When CsLa2CuSe4 (Cmcm) is calculated with HSE06, the theoretical band gap is 1.80 eV.

We ran r²SCAN on ScAu2 (I4/mmm) and found that its density is 13.27 g/cm³, its energy above competing phases is -94 meV/atom, its cohesive energy is 4.50 eV/atom and its states at Fermi level is 0.34 per eV per atom.

When alpha-gallium oxide(0001) (R-3c, No. 167) is calculated with the study of adsorption in HSE06+D4 (starting from r²SCAN's structures), the adsorption energy of H by HSE06+D4 is 0.481 eV.

When Ca2MnPt2 (Immm, No. 71) is calculated with r²SCAN, the bulk modulus is 83 GPa.

We ran r²SCAN on beta-iron disilicide and found that its electronic permittivity by r2SCAN is 21.00. Measurements on it find an electronic permittivity of 27.6 (298 K).

We ran r²SCAN on interstitial B in ZrAl4C4 (P-3m1) and found that its binding energy of one added B atom is 0.35 eV, its volume that one added B atom takes up is 1.1 Å³ and its change of the cell's net moment with one B atom added is 0.00 μB.

We ran r²SCAN on BaSi6N8 (Imm2, No. 44) and found that its magnetic moment is 0.00 μB/atom.

When spinel HgAl2S4(311) is calculated with r²SCAN, the surface energy is 0.51 J/m2.